First-principles data

When the 193Ir Mössbauer spectrum of La₄IrPtAu₂ (space group P2/m, no. 10) is calculated with r2SCAN, the iridium quadrupole splitting Δ is -0.92 mm/s, the principal component of the electric field gradient at the iridium site is -5.92 ×10²¹ V/m² and the EFG asymmetry parameter η at the Ir site is 0.27.

When the 193Ir Mössbauer spectrum of Sc₄Ir₂Al (space group R3̄m, no. 166) is calculated with r2SCAN, the iridium quadrupole splitting Δ is 0.96 mm/s, the principal component of the electric field gradient at the iridium site is 6.25 ×10²¹ V/m² and the EFG asymmetry parameter η at the Ir site is 0.00.

When the 193Ir Mössbauer spectrum of MnIrTe4 (space group P2/m) is calculated with r2SCAN+rVV10, the iridium quadrupole splitting Δ is 1.28 mm/s, the principal component of the electric field gradient at the iridium site is 7.24 ×10²¹ V/m² and the EFG asymmetry parameter η at the Ir site is 0.98.

When the 193Ir Mössbauer spectrum of double perovskite Sr₂LuIrO₆ is calculated with r2SCAN, the iridium quadrupole splitting Δ is -0.92 mm/s, the principal component of the electric field gradient at the iridium site is -5.73 ×10²¹ V/m² and the EFG asymmetry parameter η at the Ir site is 0.47.

We ran r2SCAN on the 197Au Mössbauer spectrum of Sc₄AuZnGa₂ (space group R3̄m, no. 166) and found that its gold quadrupole splitting Δ is 0.41 mm/s, its principal component of the electric field gradient at the gold site is 3.90 ×10²¹ V/m² and its EFG asymmetry parameter η at the Au site is 0.00.

When the 197Au Mössbauer spectrum of Ca6Pd3Au (space group P21/m) is calculated with r2SCAN, the gold quadrupole splitting Δ is 1.49 mm/s, the principal component of the electric field gradient at the gold site is 12.2 ×10²¹ V/m² and the EFG asymmetry parameter η at the Au site is 0.97.

We ran r2SCAN on the 193Ir Mössbauer spectrum of Zr₂IrCu (space group P2₁/m, no. 11) and found that its iridium quadrupole splitting Δ is 4.51 mm/s, its principal component of the electric field gradient at the iridium site is 28.2 ×10²¹ V/m² and its EFG asymmetry parameter η at the Ir site is 0.48.

When the 197Au Mössbauer spectrum of Fe₂AuO (space group Ima2, no. 46) is calculated with r2SCAN, the gold quadrupole splitting Δ is 0.97 mm/s, the principal component of the electric field gradient at the gold site is 8.31 ×10²¹ V/m² and the EFG asymmetry parameter η at the Au site is 0.80.

We ran r2SCAN on the 197Au Mössbauer spectrum of Au₂Be (space group I4/mmm, no. 139) and found that its gold quadrupole splitting Δ is 0.23 mm/s, its principal component of the electric field gradient at the gold site is 2.14 ×10²¹ V/m² and its EFG asymmetry parameter η at the Au site is 0.00.

We ran r2SCAN+rVV10 on the 193Ir Mössbauer spectrum of Ba₈IrPt₃ (space group R3̄m, no. 166) and found that its iridium quadrupole splitting Δ is -0.41 mm/s, its principal component of the electric field gradient at the iridium site is -2.63 ×10²¹ V/m² and its EFG asymmetry parameter η at the Ir site is 0.00.

When the 197Au Mössbauer spectrum of BaAu₂As₂ (space group C2/m, no. 12) is calculated with r2SCAN, the gold quadrupole splitting Δ is -0.85 mm/s, the principal component of the electric field gradient at the gold site is -7.84 ×10²¹ V/m² and the EFG asymmetry parameter η at the Au site is 0.39.

When the 197Au Mössbauer spectrum of Ba₆Ag₅Au (space group Cmmm, no. 65) is calculated with r2SCAN, the gold quadrupole splitting Δ is 0.14 mm/s, the principal component of the electric field gradient at the gold site is 1.21 ×10²¹ V/m² and the EFG asymmetry parameter η at the Au site is 0.66.

When the 193Ir Mössbauer spectrum of Y₃Sc₃IrGe₂ (space group Amm2, no. 38) is calculated with r2SCAN, the iridium quadrupole splitting Δ is 1.12 mm/s, the principal component of the electric field gradient at the iridium site is 7.15 ×10²¹ V/m² and the EFG asymmetry parameter η at the Ir site is 0.35.

When the 193Ir Mössbauer spectrum of La3IrSi2 (space group Pnma) is calculated with r2SCAN, the iridium quadrupole splitting Δ is 8.42 mm/s, the principal component of the electric field gradient at the iridium site is 54.1 ×10²¹ V/m² and the EFG asymmetry parameter η at the Ir site is 0.25.

We ran r2SCAN+rVV10 on the 197Au Mössbauer spectrum of Rb₄AuHBr₂ (space group P2/m, no. 10) and found that its gold quadrupole splitting Δ is 0.22 mm/s, its principal component of the electric field gradient at the gold site is 1.95 ×10²¹ V/m² and its EFG asymmetry parameter η at the Au site is 0.63.

We ran r2SCAN on the 197Au Mössbauer spectrum of Ca₂AuSn₃ (space group Fmmm, no. 69) and found that its gold quadrupole splitting Δ is 2.25 mm/s, its principal component of the electric field gradient at the gold site is 21.2 ×10²¹ V/m² and its EFG asymmetry parameter η at the Au site is 0.06.